DFT results

| Compound | Space group | System | Method | Remark | Result |
|---|---|---|---|---|---|
| Ru(0001) (clean surface) | - | full inhibitor layer of hexafluoroacetylacetone (enol) (bound by Hhfac → C5HO2F6* + ½ H2), in-plane cell area 1.57 nm², areal density of 2.5 molecules/nm² | rev-vdW-DF2//r2SCAN+rVV10 | r2SCAN+rVV10 missed its lab check on layers' densities and losses | average energy change of the reaction per molecule -1.65 eV; ΔE_rxn for re-adsorbing the most weakly bound molecule -1.24 eV |
| an isolated pair of neutral Ar and I atoms | - | lowest electronic state found, relative to the separate atoms | scalar-relativistic r2SCAN | not checked against measurements | interatomic potential energy U(r) at r = 0.6 Å 999.3 eV; interatomic potential energy U(r) at r = 0.7 Å 601.8 eV; interatomic potential energy U(r) at r = 0.8 Å 385.8 eV; interatomic potential energy U(r) at r = 0.9 Å 259.4 eV; interatomic potential energy U(r) at r = 1 Å 178.9 eV; interatomic potential energy U(r) at r = 1.1 Å 124.7 eV |
| La-Ir compound La2Ir7 | No. 166 | r2SCAN lattice parameters and atomic positions | LAK | - | v_F (Fermi-surface average) 2.92 ×10⁵ m/s |
| the gas-phase dissociative electron attachment e⁻ + ZrO(OH)2 → ZrO(OH) + OH⁻ | - | - | r2SCAN-D4//ωB97X-D3(BJ) | not checked against measurements | thermodynamic energy threshold E_thr at 0 K 3.48 eV |
| monoclinic hafnium oxide | No. 14 | Rh in an interstitial position, charge +3, atom: O with 1 Rh at 2.02 Å and 3 Hf at 2.13 to 2.22 Å, 2.0 Å from the defect | PBEsol ΔSCF on r2SCAN geometries | such values missed their lab check | oxygen 1s core-electron binding energy minus its value at the same site in the defect-free lattice 1.37 eV; ΔE_B(O 1s) relative to the perfect-crystal O site average 1.13 eV |
| beta-gallium oxide | No. 12 | C substituting for O, q = -1, 3-coordinate O site, point group Cs | DFT-r2SCAN | - | average distance between the defect C atom and 3 neighboring Ga atoms 1.879 Å; total spin moment m_spin 1 μ_B |
| amorphous InGaZnO4 quenched at 270 K/ps | - | In atom (with a share of the trapped electrons; neighbours O at 2.17, 2.23, 2.35 and 2.37 Å; nearest metal Ga at 2.71 Å; 1.99 Å from the defect) at an O vacancy (charge 0; the missing O was bonded to 1 In and 2 Ga; nearest metals Ga at 1.7 Å, In at 2.0 Å, Ga at 2.1 Å, Ga at 3.0 Å and Zn at 3.3 Å) | HSE06 on r2SCAN geometries | such values missed their lab check, which had only other elements; a learned potential made the glass | ¹¹⁵In quadrupolar coupling constant C_Q 267 MHz; quadrupole asymmetry parameter η 0.34 |
| α-cristobalite SiO2(101) with 4.9 NH2 per nm² | - | band of the scissor of NH2 bonded to Si (7 modes per cell) at the reacting site before the step N-H* + HfCl4 → N-HfCl3* + HCl, 1.6 nm² cell | r2SCAN+rVV10 | such values missed their lab check in r2SCAN+rVV10; one of several forms of this termination | intensity-weighted ⟨ν̃_harm⟩ 1580 cm⁻¹; harmonic frequency ω of the deuterated analog (D for H) 1179 cm⁻¹ |
| the gas-phase dissociation tfac⁻ → CH3C(O)CHCO + CF3⁻ | - | parent molecule: the neutral radical of the trifluoroacetylacetonato ligand | ωB97M-V//ωB97X-D3(BJ) | not checked against measurements | dissociation energy (T = 0 K) 2.81 eV |
| a-InGaZnO (In:Ga:Zn = 1:1:4) | - | O atom (neighbours Ga at 1.83 Å (which has 3 O), Zn at 1.90 Å (4 O), Zn at 2.02 Å (5 O); 2.44 Å from the defect) at an O vacancy holding one H (charge -1; as H on metal; the missing O was bonded to 2 Ga and 1 Zn; nearest metals Ga at 1.8 Å, Zn at 1.9 Å, Ga at 2.7 Å, Ga at 3.1 Å and Ga at 3.4 Å) | LAK on r2SCAN geometries | such values missed their lab check; a learned potential made the glass; it may ionize in a larger cell; metals trap two of the electrons, and in HSE06 such forms are almost never as stable as charge +1; the sign means little, as η is near 1 | C_Q(¹⁷O) 2.56 MHz; quadrupole asymmetry parameter η 0.96 |
| Si(100)-(2×1) with two F atoms per dimer, one at each end | - | surface Si atom (bonded to 3 Si, and to C of the adsorbate; 1.5 Å below the adsorbate-free surface's top heavy atom) beside reacted GaEt3 (split into C4H10FGa (with F from the slab, with no bond to the surface) and C2H5 (on Si)), surface concentration Γ = 0.85 nm⁻² | r2SCAN ΔSCF on r2SCAN+rVV10 geometries | its lab check passed, but had no case like this; other products may be lower | binding energy E_b of the silicon 2p3/2 level with respect to the vacuum level of the surface without adsorbates (calibrated to one measured line) 105.64 eV; Si 2p3/2 binding energy shift relative to the substrate peak 0.10 eV; initial-state term of ΔE_B(Si 2p3/2) relative to the substrate line -0.14 eV; relaxation contribution to the Si 2p3/2 chemical shift with respect to the substrate peak 0.24 eV |
| initially bare m-ZrO2(-111) after adsorption of 3.0 HF/nm² | - | surface unit cell of 1.33 nm² | r2SCAN+rVV10 | a rebuilt layer, which a real surface needn't reach; from a provisional projection | mean H-O ICOHP for added H bonded to 1 O -9.14 eV; mean H-O bond order (ICOBI) for added H bonded to 1 O 0.76 |
| clean (110)-oriented RuAl surface | - | C atom (bonded to H and 2 C, and to Ru of the surface; one of 4 alike) of intact adsorbed benzotriazole, surface concentration Γ = 1.00 nm⁻² | PBEsol ΔSCF on r2SCAN+rVV10 geometries | not checked against measurements | core-level C 1s binding-energy shift (relative to C bonded to H and 2 C in gaseous benzotriazole, 1.38 and 1.40 Å from its heavy neighbours, after adding the adsorbate-free surface's work function) -1.32 eV |
| alpha-quartz germanium dioxide | - | vacancy–H defect pair (V_O–H_i), charge 0, spin 1/2, about C1 symmetry, nucleus: O with 2 Ge at 1.73 to 1.79 Å, 1.79 Å from the atom with the most spin | DD-PBE0 on HSE06 geometries | this charge is never the stable one | isotropic ¹⁷O hyperfine constant A_iso -114 MHz; A_dip(¹⁷O) (A∥ = A_iso + 2A_dip) -12.8 MHz; oxygen-17 quadrupole coupling constant (QCC) -7.31 MHz; Voronoi atomic spin population ρ 0.085 electrons |
| Y single atom + V_S(top) + V_S(bottom), nearest pair, in free-standing 1T-TiS2 monolayer | - | at the highest point of the minimum-energy path through the sheet | r2SCAN+rVV10 | - | atom–sheet distance, measured from the sheet's mid-plane 1.08 Å; Bader charge of Y 1.95 e; Hirshfeld magnetic moment of Y 0.01 μ_B; total magnetisation 2.99 μ_B; nearest-neighbour Y–S distance 2.58 Å; nearest-neighbour Y–Ti distance 3.26 Å |
| copper (Cu) | No. 225 | (111) cleavage through a layer of substitutional In on Cu sites, 1 In per 4 primitive in-plane unit cells (planar density 4.52 × 10¹⁴ cm⁻²), electrically neutral cell, fracture plane between layers initially 2.06 Å apart | DFT-r2SCAN | - | unrelaxed E_sep (opening δ = 0.25 Å) 0.244 J m⁻²; unrelaxed E_sep (opening δ = 0.45 Å) 0.587 J m⁻²; unrelaxed E_sep (opening δ = 0.65 Å) 0.939 J m⁻²; unrelaxed E_sep (opening δ = 0.9 Å) 1.330 J m⁻²; unrelaxed E_sep (opening δ = 1.4 Å) 1.884 J m⁻²; unrelaxed E_sep (opening δ = 2.2 Å) 2.304 J m⁻² |
| process e⁻ + GaCl(OH) → GaCl + OH⁻ (dissociative attachment, gas phase) | - | - | PBE0-D3(BJ)//ωB97X-D3(BJ) | not checked against measurements | thermodynamic energy threshold E_thr at 0 K 0.46 eV |
| surface reaction CH2NCH_ads → CH2_ads + HCN_ads at the Hf/N-terminated (100) surface of HfN | - | - | RPBE//rev-vdW-DF2 | not checked against measurements; the program warned about an electronic state | reaction energy with each species adsorbed separately -0.20 eV |
| Mo(PhEt) adsorbed on Mo(110) | - | PhEt: ethylbenzene | rev-vdW-DF2 | this method missed its lab check | E_form (ref. Mo(s), CH4(g), H2(g)) 5.95 eV |
| a-InGaZnO (In:Ga:Zn = 5:1:6) | - | O atom (neighbours Zn at 1.91 Å (which has 3 O), Zn at 1.98 Å (4 O), Zn at 1.98 Å (4 O), Zn at 2.07 Å (4 O); 3.52 Å from the defect) at an O vacancy (charge +1; the missing O was bonded to 1 In and 2 Zn; nearest metals Zn at 1.9 Å, Zn at 1.9 Å, In at 2.3 Å, Zn at 2.8 Å and Zn at 3.1 Å) | LAK on r2SCAN geometries | a learned potential made the glass; it may ionize in a larger cell; this form is never the stable one in HSE06 | s-orbital spin population in the atom's PAW sphere 0.003 electrons; l = 1 projected spin population in the atom's PAW augmentation sphere 0.033 electrons |
| free-standing Hf0.5Zr0.5O2 slab (parent phase: polar orthorhombic Pca21, orientation: (100), cation layers: 6) | - | polar axis along c, alternating Hf and Zr planes, 2 NH3 adsorbed per 26 Å² surface cell on each side | one-shot HSE06 on r2SCAN+rVV10 orbitals and geometries | not checked against measurements | γ_surf (mean of both faces, relative to the crystal and free NH3 at 0 K) 0.6 J m⁻²; energy with respect to the bulk monoclinic (P21/c) phase and isolated NH3 at 0 K 232.9 meV per cation; relative energy of the parent bulk polymorph, referenced to bulk monoclinic P21/c 66.1 meV per cation; mean NH3 uptake energy per molecule, relative to the adsorbate-free film (negative if downhill) -0.655 eV |
| SrTiO3 in the perovskite structure with 2 La and 2 Al substituting for Sr and Ti, respectively, per 8 f.u. | - | one quasi-random cell, stress-free, space group Amm2 | r2SCAN+rVV10 | not checked against measurements | effective CN of Sr atoms 11.1; maximum Sr displacement from the ideal position 0.11 Å; average length of the bonds to titanium 1.947 Å; minimum Ti bond distance d_min 1.912 Å; effective CN of Ti atoms 6; maximum Ti displacement from the ideal position 0.04 Å |
| gaseous RhCp2 | - | name: bis(cyclopentadienyl)rhodium | PBE0-D3(BJ)//ωB97X-D3(BJ) | not checked against measurements | IP_vert 4.96 eV; adiabatic ionization energy (AIE) 4.76 eV; adiabatic electron affinity 0.22 eV; vertical electron detachment energy of the anion 0.81 eV |
| rutile TiO2 with 2 Y_Ti and 1 V_O per 8-f.u. cell | - | film orientation: (101), in-plane lattice: clamped to SnO2, space group: P1, configuration: lowest in energy found, axes: ideal rutile cell | DFT-PBEsol | not checked against measurements | cell parameter a 4.793 Å; b-axis lattice constant 4.779 Å; unit-cell edge length c 3.120 Å; V_f.u. 35.52 Å³; maximum lattice angle deviation from 90° 6.3 ° |